DFT results

Q: What does LAK on r²SCAN geometries give for a Zn atom (bonded to 5 O; 3.59 Å from the defect) at an O vacancy (charge 0; the missing O was bonded to 1 Ga and 2 Zn; nearest metals Ga at 1.5 Å, Zn at 1.7 Å, Zn at 1.9 Å, Ga at 2.7 Å and Ga at 2.7 Å) in amorphous InGaZnO4 (cooled at 270 K/ps) (remark: such values missed their lab check; a learned potential made the glass; includes a lasting rearrangement of the glass)?
A: The quadrupole coupling C_Q of ⁶⁷Zn is 19.6 MHz.